Calculations on an In atom (bonded to 6 O; 3.64 Å from the defect) at an O vacancy holding one H (charge -1; as H on metal; the missing O was bonded to 1 In and 2 Ga; nearest metals Ga at 1.7 Å, Ga at 1.8 Å, In at 2.4 Å, Zn at 2.8 Å and Zn at 3.2 Å) in InGaZnO4 with an amorphous structure with HSE06 on r2SCAN geometries (remark: such values missed their lab check, which had only other elements; a learned potential made the glass; metals trap two of the electrons, and in HSE06 such forms are almost never as stable as charge +1) yield a quadrupole coupling C_Q of ¹¹⁵In of -142 MHz.